DFT results

monoclinic ZrO2 [P21/c], Ag on Zr's site, charge +1 by r2SCAN (remark: metastable, as the same atoms form a lower defect; the ground state's spin is unsure) → mean QTAIM charge q(O) of 2 atoms 2.0 Å from the centre of the defect -1.02 e, q_Bader(O) at 2.1 Å from the defect centre (mean of 3 atoms, lower-valued of 2 distinct sets there) -1.14 e, net Bader charge of one oxygen atom located 2.1 Å from the center of the defect, for the higher-valued of 2 kinds of site there -1.04 e, O Bader charge (one atom, 2.8 Å from the defect center) -1.29 e, Zr Bader charge (one atom, 3.2 Å from the defect center) 2.66 e, mean QTAIM charge q(Zr) of 2 atoms 3.4 Å from the centre of the defect 2.67 e
rutile GeO₂, Hg_Ge, charge -2, atom: O with 2 Ge at 1.79 to 1.80 Å and 1 Hg at 2.19 Å, 2.2 Å from the defect by r2SCAN → net Bader charge on O in the ground state -1.28 e, change in O Bader charge relative to the perfect crystal 0.01 e
OH-terminated amorphous SiO₂ (4.1 OH nm⁻²), surface O atom (bonded to Si, and to Zn of the adsorbate; 0.5 Å below the adsorbate-free surface's top heavy atom; one of 2 alike) beside the adsorbed product of the step O-H* + O-ZnMe* → (O)2Zn* + CH4 (earlier: ZnMe2 binds at O-H and loses Me as CH4), surface concentration Γ = 0.69 nm⁻² by r2SCAN on r2SCAN+rVV10 geometries (remark: one small patch, and a learned potential made the glass; the surface is metastable, as it has a lower form; the product may have lower forms) → O Bader charge (ground state) -1.45 e, final-state Bader charge of O, including the core-hole charge -0.81 e, initial-state O 1s CLS range over like atoms (max − min) 0.06 eV
bixbyite In₂O₃ [Ia3̄], C_O-W_In pair, charge +1, on the In site with 6 O at 2.13 to 2.23 Å, atom: O with 1 W at 1.94 Å and 3 In at 2.26 to 2.39 Å, 1.9 Å from the defect by r2SCAN → net Bader charge on O in the ground state -1.23 e, change in O Bader charge relative to the perfect crystal 0.06 e